## Tl5LaS4 (C2/m)
DFT-PBEsol results
bulk modulus B: 22 GPa

## ZnCaO2 (Pnma), (001) face, 5.3 Å slab
DFT-HSE06 results
mean nearest-neighbour (NN) spacing: 1.960 angstrom
slab thickness d between the centres of the outermost atoms: 4.329 angstrom
smallest interatomic separation: 1.851 angstrom

## YbRh6P4 (P3), Se substituting for P (9-fold site), 1 in 12
r²SCAN+SOC results
mean density of states in a window of roughly ±0.4 eV centred on EF: 1.311 states/eV per atom

## Al5AuPtSr (Imm2), (100) face, 10.3 Å slab
DFT-HSE06 results
remark: doubtful: it includes the strain energy of another functional's geometry
γ_surf: 1.23 J/m²